Calculated properties

CdZn2S2Se (Imm2); DFT-PBEsol (remark: without LO-TO splitting); highest optical phonon frequency at Γ: 308 1/cm
Ga2SbTe4 (I4/m, tetragonal); PET-OMAD-S (machine-learned potential) (remark: without LO-TO splitting); highest optical phonon frequency at Γ: 221 1/cm
ZrPd5 (Cmmm); DFT-PBEsol; Debye characteristic temperature from elastic data: 350.3 K
Nb3Pd (Pm-3n); optPBE-vdW; mean density of states in a window of roughly ±0.2 eV centred on EF: 1.219 states/eV per atom; shear modulus (VRH average): 67.41 GPa; Hill Young's modulus EH: 180.2 GPa; elastic stiffness constant C11: 335.1 GPa; elastic stiffness constant C12: 107.8 GPa; elastic stiffness constant C44: 46.84 GPa
Ba3BeN2O (P4/mmm, tetragonal); mTASK; calculated Eg: 1.96 eV
YZnP (P-6m2, hexagonal), in the YCuP lattice; DFT-PBEsol (remark: doubtful); Drude ħω_p (rms average over x, y and z): 1.841 eV; unscreened plasma energy in the basal plane: 1.896 eV; Drude plasma energy ħω_p along the c axis: 1.725 eV; ρλ product along [001]: 79.33 10⁻¹⁶ Ω m²
Zn3S2Se (Cmc21, orthorhombic); DFT-r2SCAN; volume: 20.6 Å³/atom
GaAlN2 (P4/mmm, tetragonal), at 6 gigapascals; DFT-PBEsol; volume: 8.7 Å³/atom
Ge3Ga3Sb3SeS2 (P31m, trigonal); HSE06+D3(BJ); volume: 25.0 Å³/atom
CdAu2Al (P4/mmm, tetragonal); DFT-r2SCAN; mean density of states in a window of roughly ±0.2 eV centred on EF: 0.247 states/eV per atom; average electron speed at the Fermi level: 12.32 10⁵ m/s
Ni3Si (Pm-3m, cubic), under uniaxial strain of +2% in the [110] direction, other dimensions fixed; DFT-PBEsol; lowest optical phonon frequency at Γ (imaginary shown as negative): 193.6 1/cm
YInSe2 (R3m, rhombohedral); DFT-PBEsol; volume: 27.4 Å³/atom
1T-PtS2, applied [1-100]–[0001] shear of +2.25%; HSE06+D3; mean nearest-neighbour distance: 2.369 Å; distance from sulfur to the closest atom in its first coordination shell: 2.369 Å; distance from S to its farthest first-shell neighbor: 2.372 Å
Mg6TeS5 (Pm); DD-r2SCANH; calculated Eg: 3.77 eV
Cu3TaS2Te2 (Cmm2, orthorhombic); DFT-HSE06; calculated Eg: 1.95 eV
MgHgZn2Se4 (P3m1, trigonal); DFT-PBEsol; Debye characteristic temperature from elastic data: 211.7 K